Simulation summary

WPF (space group P-6m2, no. 187) | SCAN | density of states within about 0.2 eV of the Fermi energy: 0.852 states/eV per atom
HfNbSi2 (space group R-3m, no. 166) | r2SCAN | cell volume per atom: 17.9 Å^3/atom
BN (space group F-43m), at 4.5 GPa | PBE | orientationally averaged electronic relative permittivity εr,∞: 4.603; vs measured: BN (zincblende, F-43m) at ambient pressure: electronic permittivity 4.5
TiSn2S3Se3, freestanding sheet | HSE06 | calculated Eg^dir: 1.351 eV
K2CaZnF6 (space group P4/mmm, no. 123) | PBEsol | ΔHf: -2.99 eV/atom
Li2TaOsS6 (space group R3, no. 146) | MACE-MPA-0 (machine-learned potential) | second-order elastic constant C44: 13.54 GPa
PtPd2NiSi4 (space group Pm, no. 6), under uniaxial strain of +1% in the [100] direction | PBEsol | longest Pd bond length in the first coordination shell: 2.864 Å | mean lateral strain ε_lat: -0.327 %
In2GaAlO4 (space group P-3m1, no. 164) | PBEsol | cell volume per atom: 12.2 Å^3/atom
cristobalite-type boron phosphate | r2SCAN | calculated energy band gap: 8.26 eV
strontium iodide (space group Pnma, no. 62), under uniaxial strain of +1.5% in the [100] direction | PET-MAD-S 1.6 (machine-learned potential) | strain energy per atom: 0.667 meV per atom | σ (uniaxial, tension positive): 0.321 GPa
NaCuRe2O8 (space group I-4) | r2SCAN (remark: doubtful) | mh* (harmonic average over directions): 5.888 m_0
GaAl2N3 (space group P-3m1, no. 164), biaxial ε∥ = +3.6%, (10-10) plane | LDA | strain energy per atom: 38.47 meV per atom | half-trace of the in-plane stress tensor (compression negative): 18.72 GPa